DFT results

Calculations on Zr2NbCN2 [I4/mmm, tetragonal] with DFT-r2SCAN yield a lattice parameter along the a axis of 3.209 angstrom and a unit cell dimension c of 13.81 angstrom.